DFT results

formula	symmetry	case	theory	phonon-limited resistivity at 77 K from the Ziman formula (r2SCAN, including any spin-orbit correction) [μΩ·cm]
half-Heusler MgAuSn	F-43m	-	the Boltzmann equation for a metal (r²SCAN, scaled by Ziman's formula, with PBEsol's spin-orbit correction)	1.53
α-Ta$_2$C	P-3m1	-	the Boltzmann equation for a metal (r²SCAN, scaled by Ziman's formula, with PBEsol's spin-orbit correction)	3.45
YHfN2	R-3m	-	the Boltzmann equation for a metal (r²SCAN, scaled by Ziman's formula, with PBEsol's spin-orbit correction)	0.95
LuNi2B2C	I4/mmm	-	the Boltzmann equation for a metal (r²SCAN, scaled by Ziman's formula, with PBEsol's spin-orbit correction)	5.70
BaInSn	P63/mmc	-	the Boltzmann equation for a metal (r²SCAN, scaled by Ziman's formula, with PBEsol's spin-orbit correction)	26.80
orthorhombic Hf$_2$O	Pnnm	-	the Boltzmann equation for a metal (r²SCAN, scaled by Ziman's formula, with PBEsol's spin-orbit correction)	4.11
ThScSn	P63/mmc	-	the Boltzmann equation for a metal (r²SCAN, scaled by Ziman's formula, with PBEsol's spin-orbit correction)	9.31
hexagonal Rh$_6$Sn$_3$B$_2$Bi$_2$	P-62m	-	the Boltzmann equation for a metal (r²SCAN, scaled by Ziman's formula, with PBEsol's spin-orbit correction)	10.27
HfPd5	Cmmm	-	the Boltzmann equation for a metal (r²SCAN, scaled by Ziman's formula, with PBEsol's spin-orbit correction)	1.17
tetragonal TaW$_7$	P4/mmm	-	the Boltzmann equation for a metal (r²SCAN, scaled by Ziman's formula, with PBEsol's spin-orbit correction)	0.78
trigonal LiPdBi$_2$	P-3m1	-	the Boltzmann equation for a metal (r²SCAN, scaled by Ziman's formula, with PBEsol's spin-orbit correction)	5.08
FeB-type HfB	-	-	the Boltzmann equation for a metal (r²SCAN, scaled by Ziman's formula, with PBEsol's spin-orbit correction)	2.19
cubic OsSi	Pm-3m	-	the Boltzmann equation for a metal (r²SCAN, scaled by Ziman's formula, with PBEsol's spin-orbit correction)	1.11
CuNbTe2	P21/m	-	the Boltzmann equation for a metal (r²SCAN, scaled by Ziman's formula, with PBEsol's spin-orbit correction)	24.49
Th2PbC	P63/mmc	spin-orbit: if heavy	the Boltzmann equation for a metal (r²SCAN, scaled by Ziman's formula, with PBEsol's spin-orbit correction)	18.62
D022 TaNi$_3$	I4/mmm	-	the Boltzmann equation for a metal (r²SCAN, scaled by Ziman's formula, with PBEsol's spin-orbit correction)	1.26
monoclinic Ac$_3$Cu$_2$Ge$_4$	C2/m	-	the Boltzmann equation for a metal (r²SCAN, scaled by Ziman's formula, with PBEsol's spin-orbit correction)	13.26
tetragonal Ti$_2$ReB$_2$	P4/mbm	-	the Boltzmann equation for a metal (r²SCAN, scaled by Ziman's formula, with PBEsol's spin-orbit correction)	0.64
HfNbCu	P4/nmm	-	the Boltzmann equation for a metal (r²SCAN, scaled by Ziman's formula, with PBEsol's spin-orbit correction)	4.53
orthorhombic Ir$_3$Zn$_5$	Cmmm	-	the Boltzmann equation for a metal (r²SCAN, scaled by Ziman's formula, with PBEsol's spin-orbit correction)	4.79
Ta4N5	I4/m	-	the Boltzmann equation for a metal (r²SCAN, scaled by Ziman's formula, with PBEsol's spin-orbit correction)	16.42
rhombohedral Sc$_2$SnTe	R-3m	-	the Boltzmann equation for a metal (r²SCAN, scaled by Ziman's formula, with PBEsol's spin-orbit correction)	3.59
Sc2SnSb	Cmcm	-	the Boltzmann equation for a metal (r²SCAN, scaled by Ziman's formula, with PBEsol's spin-orbit correction)	6.52
rhombohedral Na$_5$Sn$_2$	R-3m	-	the Boltzmann equation for a metal (r²SCAN, scaled by Ziman's formula, with PBEsol's spin-orbit correction)	7.47